Calculated properties

PW6B95-D3(BJ) on a saddle from the learned potential OrbMol-v2 predicts that the gas-phase ligand exchange Ir(EtCp)(cod) + AlH3 → IrH(cod) + AlH2(EtCp) (cod: 1,5-cyclooctadiene) (remark: not checked against measurements; DFT didn't confirm this saddle) has a transition-state electronic energy relative to the separated reactants (singlet path, step 2 of 2) of -82.9 kJ/mol.
optB86b-vdW predicts that a bilayer of HfSSe (Se-Hf-S from the bottom) on ZrS2 in AbC CbA stacking (sites lettered from the bottom, anions in capitals, strained to a common lattice) (remark: not checked against measurements; sensitive to the choice of valence shells) has an energy relative to AbC AcB stacking of 66.06 meV per unit cell and an interlayer spacing between the facing atomic planes of 3.541 Å.
HSE06//r²SCAN+rVV10 gives the reaction O(surface) + 1/2 S2(g) → S(surface) + 1/2 O2(g) on initially bare MgO(100), after replacing 2.8 O per nm² by S (1.41 nm² cell) (remark: not checked against measurements) a mean reaction energy (from zero up to this coverage) of 1.88 eV.
HISS predicts that a pristine Si-O bond near the interface of HfO2/SiO2 on Si-lattice-strained Si0.75Ge0.25(001) (1.7 Å into the amorphous SiO2 from interface 1, the upper (001) face of Si0.75Ge0.25 against SiO2, total charge 0, reaction: among the atoms of Si-O + H2, a step that breaks Hf-H and H-H and forms O-H and Si-H) (remark: one path at one site in one model; a more direct path may be much lower; not checked against measurements) has a forward barrier of 3.09 eV and a reverse barrier of 1.07 eV.
rev-vdW-DF2 gives H_ad on Cp/Mo(321) with a Cp surface density of 2.4 nm⁻² (1.67 nm² cell) (remark: this method missed its lab check on clean surfaces; the layer has a lower arrangement that the search missed) a formation energy (against H2(g)) of -0.70 eV.
binary-encounter-Bethe (BEB) theory on G0W0 levels//ωB97X-D3(BJ) predicts that gaseous GaMe(dmae) (name: (2-dimethylaminoethoxo)(methyl)gallium) (remark: not checked against measurements) has a total electron-impact ionization cross section at 50 eV of 20.8 Å², a total electron-impact ionization cross section at 70 eV of 22.1 Å², a total electron-impact ionization cross section at 100 eV of 21.7 Å², a total electron-impact ionization cross section at 200 eV of 17.6 Å², a total electron-impact ionization cross section at 500 eV of 10.7 Å² and a total electron-impact ionization cross section at 1000 eV of 6.59 Å².
DFT (r2SCAN) predicts that interstitial molecular N2 in amorphous indium gallium oxide (In:Ga = 1:5) (remark: a learned potential made the glass; not checked against measurements; a lower hop is often missed; one hop doesn't show how mobile it is) has a standard deviation over sites beside voids of the lowest single-hop barrier (charge 0, N2 moves to another place) of 0.77 eV.
LAK on r²SCAN geometries gives an O atom (bonded to 1 In and 2 Ga; to 1 In and 3 Ga without the defect; 3.75 Å from the defect) at an O vacancy holding two H (charge +2; as one H on metal and a hydroxyl; the missing O was bonded to 3 In and 1 Ga; nearest metals In at 2.0 Å, In at 2.2 Å, Ga at 2.4 Å, In at 2.8 Å and In at 3.8 Å) in amorphous In-Ga mixed oxide with a molar In-to-Ga ratio of 1:1 (remark: such values missed their lab check; a learned potential made the glass) a quadrupole coupling C_Q of ¹⁷O of 4.26 MHz.
r²SCAN + transition-state theory predicts that H interstitial in an amorphous In-Hf mixed oxide (In:Hf = 5:1 by moles of metal) (mean over samples) (remark: a learned potential made the glass; the activation energy is too high, to judge by measurements on In-Ga-Zn oxides) has an activation energy of the defect's diffusivity (charge +1, 100 to 400 °C) of 1.18 eV.
DD-r²SCAN predicts that the gallium-silicon pair (Ga_Si–Si_C) in 4H-SiC (in its lowest form at each charge) (remark: the pair may not be bound; not checked against measurements) has a lowest principal value of the elastic dipole (positive if it expands the crystal) (charge -1, Fermi level at the valence band top) of 25.4 eV, a middle principal value of the elastic dipole (positive if it expands the crystal) (charge -1, Fermi level at the valence band top) of 27.8 eV and a highest principal value of the elastic dipole (positive if it expands the crystal) (charge -1, Fermi level at the valence band top) of 32.2 eV.
LAK ΔSCF on r²SCAN geometries predicts that a Zn atom (neighbours O at 1.92, 1.93, 2.01 and 2.04 Å; nearest metal Ga at 2.83 Å) in a-InGaZnO4 (cooling rate 3 K/ps) (defect-free, quenched sample 6) (remark: not checked against measurements; a learned potential made the glass) has a core-level Zn 2p binding-energy shift (relative to its element's mean in the defect-free film) of -0.21 eV.
DFT (r2SCAN) predicts that a free-standing 1.91 nm thick (110) film of ZrSi2 (Cmcm) (32 atomic layers, both faces Si-terminated and cut 0.37 Å above the next Si layer) (remark: not checked against measurements) has an excess energy over the bulk crystal (0 K, surplus atoms referred to diamond Si) of 0.186 eV/atom and an excess energy per nominal surface area (0 K, surplus atoms referred to diamond Si) of 1.70 J/m².
r²SCAN-D4/SMD//B3LYP-D4 with 12 explicit outer waters predicts that the formation of [Ag(C2H3N3)2]⁺ from [Ag(C2H3N3)(H2O)2]⁺ and C2H3N3 in water with loss of 2 H2O (ligand, in any protonation state: 1,2,4-triazole) (remark: the same calculation in ωB97M-V/SMD missed its lab check; the method's mean absolute error on like measurements is 2.9 log units) has a log10 of the binding constant at 25 °C of 4.2.
DFT (LDA) predicts that Li-Ti co-doped wurtzite GaN with 8.33% Li and 16.7% Ti on the cation sites (stress-free, one quasi-random Ga36Ti8Li4N48 cell) (remark: not checked against measurements) has a lattice constant a of 3.179 Å and a lattice constant c of 5.109 Å.
one-shot HSE06 on r²SCAN+rVV10 orbitals and geometries predicts that a free-standing α-Al2O3(0001) slab (corundum, R-3c) with 7 cation layers (indexed on a 4.8 × 4.8 × 13.0 Å cell, 2×2 cell, bare, doped with 1 Sc for Al per 78 Å² cell, dopants in the second cation layer) (remark: not checked against measurements) has a solution energy (taking up bixbyite Sc2O3 and giving off corundum) of 0.953 eV per Sc.
optB88-vdW//rev-vdW-DF2 gives C-covered Ni2Al3(10-11) surface with Al termination (atomic C adlayer) (1.21 nm² cell) (remark: not checked against measurements; the surface itself rearranges) a mean formation energy per adsorbate (9.9 per nm², against CH4(g) and H2(g)) of 1.82 eV and a mean formation energy per adsorbate (12.4 per nm², against CH4(g) and H2(g)) of 2.10 eV.
hybrid DFT (HSE06) predicts that Ca on Al's site next to interstitial H in alpha-Al2O3 (R-3c) (charge +2, spin 1, about C1 symmetry, nucleus: Al with 6 O at 1.80 to 2.12 Å, 5.85 Å from the atom with the most spin) (remark: the isotropic part lacks core polarization) has a principal ²⁷Al hyperfine value (smallest in size) of -11.7 MHz, a principal ²⁷Al hyperfine value (middle in size) of -12.3 MHz and a principal ²⁷Al hyperfine value (largest in size) of -12.7 MHz.
HSE06+rVV10 on r²SCAN+rVV10 geometries gives one Cd atom on unsupported monolayer h-BN with a hole formed by removing one N and its three neighbours, its 6 rim atoms replaced with O (remark: the same calculation in r2SCAN+rVV10 missed its lab check) a binding energy (at its deepest site, against the free atom, positive if bound) of 0.20 eV, an energy relative to the free atom (at the transition state for passing through) of 1.63 eV, an energy relative to an adatom on the pristine sheet (at its deepest site) of -0.04 eV and an energy relative to an adatom on the pristine sheet (at the transition state for passing through) of 1.79 eV.
transition-state theory on rev-vdW-DF2//r²SCAN+rVV10 predicts that the reaction GeH3SiH3(g) + H* → SiH3* + GeH4(g) (exchange with a surface group; the molecule's Si atom gives one of its own H atoms to the leaving group, and takes the surface's) at a surface Ge atom next to Si on H-covered Si(001)-2×1 (2.36 nm² cell) (remark: not checked against measurements) has a log10 of the rate of crossing the barrier in s⁻¹ (from the gas at 1 Torr, per free site, 400 °C) of -8.4, a log10 of the rate of crossing the barrier in s⁻¹ (from the gas at 1 Torr, per free site, 600 °C) of -5.8, a log10 of the rate of crossing the barrier in s⁻¹ (from the gas at 1 Torr, per free site, 800 °C) of -4.1, a log10 of the rate of crossing the barrier in s⁻¹ (from the gas at 1 Torr, per free site, 1000 °C) of -2.9, a log10 of the rate constant of crossing the barrier in s⁻¹ (from the adsorbed state, 400 °C) of 0.0 and a log10 of the rate constant of crossing the barrier in s⁻¹ (from the adsorbed state, 600 °C) of 3.0.
transition-state theory on r²SCAN+rVV10 gives one HF molecule in amorphous SiO_x network with stoichiometry x = 1.75 (represented by Si40O70) (at one cell's bottleneck, in a ring of 8 Si and 7 O atoms, centred 2.48 Å from the nearest atom of the undisturbed glass, closest contact H to O 1.66 Å) (remark: not checked against measurements; the glass is a bond-switching model; uncertain by an order of magnitude or more; a real film may be far more permeable) a log10 of the permeability in mol/(m s Pa) (that cell's, dilute gas, 200 °C) of -13.3, a log10 of the permeability in mol/(m s Pa) (that cell's, dilute gas, 400 °C) of -13.8 and a log10 of the permeability in mol/(m s Pa) (that cell's, dilute gas, 900 °C) of -14.1.
DFT (r2SCAN) gives zinc-site ruthenium in ZnO (net spin 5 μB at charge +1 and 4 μB at charge 0) (remark: one charge would lose its carrier to a band; such energies were too low in their lab check) a vertical photoionization energy (electron release from charge 0) of 0.63 eV and a vertical emission energy if radiative (hole capture at charge 0) of 0.63 eV.
r²SCAN ΔSCF on r²SCAN+rVV10 geometries gives an O atom (in C9H17N2O3Ti; bonded to 2 O) of the adsorbed product of the step O-Ti(C5H5)(NMe2)2* + O3 → O-Ti(NMe2)2(C5H5O3)* (earlier: TiCp(NMe2)3 binds at O-H and loses NMe2 as HNMe2) on α-cristobalite SiO2(101) surface with 4.9 single silanol groups per nm² (coverage 0.61 per nm²) (remark: not checked against measurements; the product may have lower forms) an initial-state part of the O 1s shift (relative to O bonded to 2 O in gaseous O3) of -4.52 eV.
BEEF-vdW on rev-vdW-DF2 geometries gives an ordered monolayer of the thiol C12H23F3S (R-SH → RS* + ½ H2, R = 12,12,12-trifluorododecyl) on adsorbate-free Al(111) surface (3.63 molecules per nm², 1 per cell) (remark: not checked against measurements) a work function of the uncoated surface of 4.28 eV.
DFT (r2SCAN) gives polar orthorhombic ZrO2 (space group Pca2_1) with 9.38% of the cations replaced by Ga and 9.38% by V (stress-free, one quasi-random Zr26Ga3V3O64 cell) (remark: not checked against measurements; the polar phase is strongly distorted) a Hill bulk modulus of 151 GPa and a Hill shear modulus of 65 GPa.
r²SCAN + transition-state theory with r²SCAN vibrations predicts that Si surface vacancy on MoSi2(101) (C11b, Si-terminated) (ideal cut, lowest-energy termination) (remark: this method missed its lab check on pure metals' adatoms; this ideal face wouldn't be stable in equilibrium) has a log10 of the defect's own diffusion coefficient in cm²/s at 300 °C (across [010]) of -13.9.
DFT (r2SCAN) gives a Zn atom (bonded to 4 O and 1 H; to 4 O without the defect; 1.82 Å from the defect) at an O vacancy holding one H (charge -1; as H on metal; the missing O was bonded to 4 Zn; nearest metals Zn at 1.8 Å, Zn at 1.8 Å, Zn at 2.0 Å, Zn at 2.2 Å and Ga at 3.1 Å) in amorphous Ga-Zn oxide (Ga:Zn = 1:2) (remark: not checked against measurements; a learned potential made the glass; it may ionize in a larger cell; metals trap two of the electrons, and in HSE06 such forms are almost never as stable as charge +1; without the cell's charged background, about 0.2 eV higher per unit of positive charge; with the core hole its sign may differ) an initial-state Zn 1s binding-energy shift (relative to its element's mean in the defect-free film) of 0.27 eV and an initial-state Zn 1s binding-energy shift (relative to the same atom without the defect) of -0.16 eV.
ωB97X-D3(BJ) gives the SiCl3OH + H2O → SiCl2(OH)2 + HCl TS (protolysis, gas phase) (singlet path) a H-Cl distance (forming bond) of 1.82 Å and a H-Cl Mayer bond order (forming bond) of 0.29.
RPBE ΔSCF on r²SCAN+rVV10 geometries predicts that a C atom (in C6H18N3Si; bonded to 3 H and N; 4.7 Å above the adsorbate-free surface's top heavy atom; one of 5 alike) of reacted SiH(NMe2)3 (split into C6H18N3Si (on Pd) and H (on Pd)) on bare Pd(111) (coverage 0.95 per nm²) (remark: its lab check passed, but had no case like this; other products may be lower; the hole is probably overscreened in this small cell; a charge-transfer final state, so the main line may lie higher) has a core-level C 1s binding energy (from the Fermi level, calibrated to one measured line) of 286.09 eV.
DFT (r2SCAN) gives Sb substituting for Si at the coincidence interface of tetragonal WSi2(110) with N-terminated TiN(111) (substituting for Si 1.9 Å from the interface plane, one solute atom per 0.71 nm², matched at 4:9 surface cells, rotated by 0.2°, TiN strained by 1.2% and 0.4%) (remark: not checked against measurements; an idealized interface, with no sites tried inside the TiN) a segregation energy from a substitutional site in bulk WSi2 (negative if bound) of -0.75 eV.
r²SCAN+rVV10 gives one NH3 molecule in amorphous SiO_x network with stoichiometry x = 1.5 (represented by Si44O66) (at one cell's bottleneck, in a ring of 9 Si and 6 O atoms, centred 1.85 Å from the nearest atom of the undisturbed glass, closest contact H to O 1.90 Å, at the transition state) (remark: the glass is a bond-switching model; for the intact gas, which may also react with the glass) a harmonic wavenumber of the guest with the glass held still (highest mode) of 3570 cm-1, a harmonic wavenumber of the guest with the glass held still (2nd highest mode) of 3550 cm-1, a harmonic wavenumber of the guest with the glass held still (3rd highest mode) of 3460 cm-1, a harmonic wavenumber of the guest with the glass held still (4th highest mode) of 1670 cm-1, a harmonic wavenumber of the guest with the glass held still (5th highest mode) of 1630 cm-1 and a harmonic wavenumber of the guest with the glass held still (6th highest mode) of 1230 cm-1.
r²SCAN-D4/SMD//B3LYP-D4 with no outer waters gives the aqueous conversion of [Ga(C3H4N2)2(OH)(H2O)3]²⁺ (octahedral, singlet, ligand bound by 2 ring N, protonated at ring N ×2) to [Ga(C3H4N2)2(OH)(H2O)]²⁺ (tetrahedral, singlet, ligand bound by 2 ring N, protonated at ring N ×2) (balanced by liquid water; ligand, in any protonation state: imidazole) (remark: not checked against measurements) a standard Gibbs energy change at 25 °C of 18.8 kJ/mol.
r²SCAN ΔSCF predicts that an O atom (of a hydroxyl; neighbours Zn at 2.09 Å (which has 3 O), In at 2.33 Å (6 O), In at 2.35 Å (6 O); H at 0.982 Å; 0.98 Å from the defect) at interstitial H (charge -1; as a hydroxyl; nearest metals Zn at 2.4 Å, Zn at 2.6 Å, In at 2.7 Å, In at 2.8 Å and In at 2.8 Å) in amorphous In-Zn oxide (In:Zn = 2:1) (remark: a learned potential made the glass; it may ionize in a larger cell; metals trap two of the electrons, and in HSE06 such forms are almost never as stable as charge +1; without the cell's charged background, about 0.2 eV higher per unit of positive charge) has a core-level O 1s binding-energy shift (relative to its element's mean in the defect-free film) of 1.54 eV.